Simulation summary

MACE-MPA-0 (machine-learned potential) run on Pb3S2Se in P-3m1, trigonal, neutral V_Se defect, 24-atom cell, from the pure elements finished: formation energy E_f = 2.2 eV
GGA-PBEsol run on Cd3HgSe4 in R3m, neutral Se-on-Hg antisite, 32-atom cell, from the pure elements finished: formation energy E_f = 1.7 eV
SevenNet-0 (machine-learned potential) run on monoclinic hafnia in P21/c, monoclinic, neutral V_O defect (3-fold site), 24-atom cell, O-rich finished: formation energy E_f = 7.2 eV
AM05 run on sillimanite (Al2O5Si), neutral V_O defect (next to 1 Si), 32-atom cell, from the pure elements (remark: doubtful: it includes the strain energy of another functional's geometry) finished: formation energy E_f = 6.2 eV
DFT-LDA run on GeO6Si2 in C2, monoclinic, neutral V_O defect (site 1 of 3), 36-atom cell, from the pure elements (remark: doubtful: it includes the strain energy of another functional's geometry) finished: formation energy E_f = 4.4 eV
GGA-PBEsol run on CuNi2O4 in Fd-3m, neutral Cu vacancy, 28-atom cell, from the pure elements (remark: doubtful) finished: formation energy E_f = 1.4 eV
SevenNet-l3i5 (machine-learned potential) run on cubic perovskite STO, neutral V_O defect, 40-atom cell, from the pure elements finished: formation energy E_f = 5.0 eV
GGA-PBE run on iron in I4/mmm, tetragonal, neutral C_i defect, 32-atom cell, from the pure elements finished: formation energy E_f = 0.3 eV
r2SCAN meta-GGA run on tetragonal γ-lithium aluminum oxide, neutral H_i defect, 32-atom cell, from the pure elements (remark: doubtful: it includes the strain energy of another functional's geometry) finished: formation energy E_f = 4.0 eV
rVV10 run on N2RuW in P3m1, trigonal, neutral C_i defect, 32-atom cell, from the pure elements (remark: doubtful: it includes the strain energy of another functional's geometry) finished: formation energy E_f = 5.8 eV
PET-OMat-S+D3(BJ) (machine-learned potential) run on Al2GaInO6 in R3, rhombohedral, neutral V_Ga defect, 40-atom cell, from the pure elements finished: formation energy E_f = 8.7 eV
r2SCAN meta-GGA run on C15 CaIr2, neutral B_i defect, 24-atom cell, Ca-rich (remark: doubtful: it includes the strain energy of another functional's geometry) finished: formation energy E_f = 1.7 eV
GGA-PBEsol run on CoTe2Zn in P-4m2, tetragonal, neutral Co_i defect, under +3% of biaxial strain in the (001) plane, 32-atom cell, from the pure elements finished: formation energy E_f = 1.0 eV
GGA-PBEsol run on rock-salt ZnO in Fm-3m, neutral O interstitial, 32-atom cell, Zn-rich (remark: doubtful: it includes the strain energy of another functional's geometry) finished: formation energy E_f = 3.9 eV
GGA-PBE run on Hg2SSe in P3m1, trigonal, neutral Hg_Se defect, under -3% of biaxial strain in the (0001) plane, 36-atom cell, from the pure elements (remark: doubtful) finished: formation energy E_f = 1.5 eV
PBE+D3(BJ) run on S4TaW in P-3m1, trigonal, neutral V_W defect, 36-atom cell, from the pure elements finished: formation energy E_f = 5.8 eV
LAK run on tantalum monocarbide in P3m1, trigonal, neutral Ta_i defect, 30-atom cell, C-rich (remark: doubtful: it includes the strain energy of another functional's geometry) finished: formation energy E_f = 2.5 eV
PET-OMAD-S (machine-learned potential) run on alpha-rhombohedral boron, neutral V_B defect (7-fold site), 48-atom cell, from the pure elements finished: formation energy E_f = 3.0 eV
revPBE run on CN5Nb2Ta4 in Pm, monoclinic, neutral V_Nb defect (6-fold site), 24-atom cell, from the pure elements (remark: doubtful: it includes the strain energy of another functional's geometry) finished: formation energy E_f = 5.8 eV
SevenNet-0 (machine-learned potential) run on Ge7Si3 in R3m, rhombohedral, neutral Si_i defect, 40-atom cell, Si-rich finished: formation energy E_f = 2.1 eV
GGA-PBEsol run on AsGa3P2 in Cm, monoclinic, neutral Ga_As defect (site 2 of 2), 36-atom cell, from the pure elements (remark: doubtful) finished: formation energy E_f = 2.0 eV
PET-MAD-S 1.6 (machine-learned potential) run on Y3ScCu4 in Im-3m, neutral Y vacancy, 32-atom cell, from the pure elements finished: formation energy E_f = 2.3 eV
r2SCAN meta-GGA run on InCu3O2 in R-3m, neutral Cu vacancy, 24-atom cell, from the pure elements finished: formation energy E_f = 0.3 eV
GGA-PBE run on zinc-blende indium(III) phosphide, neutral O_i defect, 32-atom cell, In-rich (remark: doubtful: it includes the strain energy of another functional's geometry) finished: formation energy E_f = -0.8 eV
DFT-LDA run on wurtzite-derived magnesium germanium nitride, neutral V_Mg defect, 32-atom cell, from the pure elements finished: formation energy E_f = 7.1 eV
PBE+D3 run on AlAs5Ga4 in Cm, monoclinic, neutral V_As defect (site 3 of 5), 30-atom cell, from the pure elements (remark: doubtful: it includes the strain energy of another functional's geometry) finished: formation energy E_f = 3.6 eV
GGA-PBE run on tungsten trisulphide in Imma, orthorhombic, neutral Li_i defect, 32-atom cell, S-rich (remark: doubtful: it includes the strain energy of another functional's geometry) finished: formation energy E_f = -1.7 eV
GGA-PBEsol run on HfMg4O8Zr in C2/m, monoclinic, neutral Hf_Mg defect (4-fold site), 28-atom cell, from the pure elements finished: formation energy E_f = 2.0 eV
vdW-DF2 run on zirconium(IV) sulfide in P21/c, monoclinic, neutral Cu_i defect, 24-atom cell, S-rich (remark: doubtful: it includes the strain energy of another functional's geometry) finished: formation energy E_f = 1.3 eV
PET-OMAD-S (machine-learned potential) run on rock-salt titanium mononitride in Fm-3m, cubic, neutral C_i defect, 32-atom cell, N-rich finished: formation energy E_f = 5.8 eV
GGA-PBE run on Hf4AlN3 in P63/mmc, neutral Hf-on-Al antisite, 48-atom cell, from the pure elements (remark: doubtful) finished: formation energy E_f = 1.2 eV
MS2 run on CGa2O in P3m1, trigonal, neutral V_O defect, 36-atom cell, from the pure elements (remark: doubtful: it includes the strain energy of another functional's geometry) finished: formation energy E_f = 4.5 eV